Computed values

Within LAK on r2SCAN geometries, the metal atom (of those within 4 Å) whose 1s level changes most at an O vacancy (charge +2) in amorphous InGaZnO4 of low density (5.53 g/cm³) (remark: such values missed their lab check; a learned potential made the glass; some sites include a lasting rearrangement of the glass) is found to have a size of the quadrupole coupling C_Q of ⁶⁷Zn (mean over 8 sites where that is Zn) of 43.8 MHz, a size of the quadrupole coupling C_Q of ⁶⁷Zn (lowest of 8 sites where that is Zn) of 23.6 MHz, a size of the quadrupole coupling C_Q of ⁶⁷Zn (highest of 8 sites where that is Zn) of 54.9 MHz, a scatter (1σ) of the size of the quadrupole coupling C_Q of ⁶⁷Zn (over 8 sites where that is Zn) of 10.5 MHz, a size of the quadrupole coupling C_Q of ⁷¹Ga (mean over 10 sites where that is Ga) of 33.7 MHz and a size of the quadrupole coupling C_Q of ⁷¹Ga (lowest of 10 sites where that is Ga) of 9.8 MHz.
A metal with a share of the trapped electrons at interstitial H (charge -1; with two electrons trapped on metals) in amorphous multicomponent oxide with In, Ga and Zn cations in a mole ratio of 1:3:6 was studied in LAK on r2SCAN geometries (remark: such values missed their lab check; a learned potential made the glass; some sites may ionize in a larger cell; some sites include a lasting rearrangement of the glass; most sites are probably less stable than at charge +1), where its size of the quadrupole coupling C_Q of ⁶⁷Zn (mean over 10 sites where that is Zn) equals 21.4 MHz, its size of the quadrupole coupling C_Q of ⁶⁷Zn (lowest of 10 sites where that is Zn) equals 11.4 MHz, its size of the quadrupole coupling C_Q of ⁶⁷Zn (highest of 10 sites where that is Zn) equals 42.1 MHz and its scatter (1σ) of the size of the quadrupole coupling C_Q of ⁶⁷Zn (over 10 sites where that is Zn) equals 9.2 MHz.
The nearest metal to an H on metal at an O vacancy holding one H (charge -1; with two electrons trapped on metals) in amorphous Ga-Zn-O with Ga:Zn = 1:5 was studied in HSE06 on r2SCAN geometries (remark: such values missed their lab check; a learned potential made the glass; some sites may ionize in a larger cell; most sites are probably less stable than at charge +1), where its size of the quadrupole coupling C_Q of ⁶⁷Zn (mean over 5 sites where that is Zn) equals 19.2 MHz, its size of the quadrupole coupling C_Q of ⁶⁷Zn (lowest of 5 sites where that is Zn) equals 11.2 MHz, its size of the quadrupole coupling C_Q of ⁶⁷Zn (highest of 5 sites where that is Zn) equals 27.2 MHz and its scatter (1σ) of the size of the quadrupole coupling C_Q of ⁶⁷Zn (over 5 sites where that is Zn) equals 6.4 MHz.
Within LAK on r2SCAN geometries, the nearest metal to an H on metal at interstitial H (charge -1) in amorphous In-Ga-Zn oxide (In:Ga:Zn = 2:1:2) (remark: such values missed their lab check; a learned potential made the glass; some sites include a lasting rearrangement of the glass; most sites probably have a lower form) is found to have a size of the quadrupole coupling C_Q of ⁶⁷Zn (mean over 9 sites where that is Zn) of 19.8 MHz, a size of the quadrupole coupling C_Q of ⁶⁷Zn (lowest of 9 sites where that is Zn) of 10.0 MHz, a size of the quadrupole coupling C_Q of ⁶⁷Zn (highest of 9 sites where that is Zn) of 38.1 MHz and a scatter (1σ) of the size of the quadrupole coupling C_Q of ⁶⁷Zn (over 9 sites where that is Zn) of 7.7 MHz.